crystal, space group, system, theory, result
Bi3ScS6, "P2_1/c, no. 14", -, r²SCAN+rVV10, density 5.96 g/cm^3; E_compound − E_competing phases 41 meV atom⁻¹; cohesive energy (E_coh) 3.88 eV/atom
KSc3Te4, P-3m1, -, r²SCAN+rVV10, volume 28.8 Å3/atom
LaAlN2, "P3_121, no. 152", -, HSE06 hybrid DFT, theoretical band gap 3.60 eV
NiPd2Te2, Ibam, -, r2SCAN meta-GGA, density 9.36 g/cm^3; E_compound − E_competing phases 21 meV atom⁻¹; cohesive energy (E_coh) 3.78 eV/atom; density of states at the Fermi level 0.52 per eV per atom
Ni8Ru, I4/mmm, -, r2SCAN meta-GGA, magnetization M 0.87 μB per atom
BaAg5Al7 (110) surface, "Imm2, no. 44", -, r2SCAN meta-GGA, specific surface energy 0.87 J/m^2
SnSiO2F4, "Cmme, no. 67", -, r²SCAN+rVV10, formation enthalpy -2.75 eV/atom
Sc2HfTiIr4, Immm, "(110) surface, sites: 2", "RPA, on RPBE's structures", E_ads^RPA(CO) -1.60 eV